| Compound | Case | Method | Closest Ga-Al separation at the solute atom [angstrom] | Ga solute Voronoi volume [Å³] |
|---|---|---|---|---|
| Ga at the Σ9 (221)[1-10] symmetric tilt grain boundary in fcc Al | most stable site, one solute atom per 0.96 nm² | DFT-r2SCAN | 2.65 | 16.9 |